## (CH3)2NNH2(ads) → CH3N(CH2)NH2(ads) + H(ads) on Mo(110) at a Br precoverage of 5.3 nm⁻², 1.12 nm² cell
optB88-vdW//rev-vdW-DF2 results
remark: the same calculation in rev-vdW-DF2 missed its lab check on clean surfaces' barriers
Ea from the adsorbed reactant: 0.62 eV
difference in gas-referenced transition-state energy between the covered and clean surfaces (covered − clean): 0.63 eV

## the reaction HCOOH* → HCO* + OH* on Ir(211) precovered with 1.6 hfac per nm², 1.82 nm² cell, hfac: hexafluoroacetylacetonate
RPBE//rev-vdW-DF2 results
remark: the barrier may be too high, as the path starts above the reactants' lowest state
Ea from the adsorbed reactant: 1.24 eV
ETS − E(separately adsorbed products): 1.74 eV

## reaction Ru(EtCp)2* → Ru(cyclo[C(CHCH3)CHCHCHCH])(EtCp)* + H* on Ru(0001) precovered with 7.5 CO per nm², 1.59 nm² cell
RPBE//rev-vdW-DF2 results
remark: the reactant is unbound in this method, so this means little
Ea from the adsorbed reactant: 0.88 eV

## reaction C2H2* → 2 CH* on Al/Cu-terminated θ-CuAl2(101)
RPBE//rev-vdW-DF2 results
remark: the saddle has no imaginary mode on a rigid slab
Ea from the adsorbed reactant: 1.75 eV
ETS − E(gas-phase reactant): 0.30 eV

## O-transfer step from adsorbed CH2CH(CH2)O to the Rh(100) surface, CH2CH(CH2)O* → CH2CHCH2* + O*
optB88-vdW//rev-vdW-DF2 results
remark: the same calculation in rev-vdW-DF2 missed its lab check
Ea from the adsorbed reactant: 0.58 eV

## the reaction tmeda* → CH3N(CH3)CH2CHN(CH3)CH3* + H* on Al-terminated NiAl(100), tmeda: tetramethylethylenediamine
optB88-vdW//rev-vdW-DF2 results
remark: the same calculation in rev-vdW-DF2 missed its lab check
Ea from the adsorbed reactant: 1.30 eV
ETS − E(gas-phase reactant): -0.52 eV